At the r2SCAN+rVV10 level, the reaction GaCl3(g) → GaCl2* + Cl* (dissociative adsorption; GaCl2 goes to the N rest atom and Cl to the Ga adatom) at an adatom and the nearest rest atom (bare Ga and bare N) on Ga-adatom-stabilized clean GaN(000-1)-(2×2) surface (slab model with a 1.05 nm² lateral cell) (remark: not checked against measurements) shows an energy of adsorption before reaction, with negative values for bound states of -4.42 eV and an overall reaction energy, from the separated reactants to the product of -4.54 eV.

According to RPBE//rev-vdW-DF2, H2 adsorbate on the silicon-terminated (111) face of TiSi2 in the C54 structure (remark: the same calculation in rev-vdW-DF2 missed its lab check) has a chemisorption or physisorption energy (negative if bound) of 0.01 eV.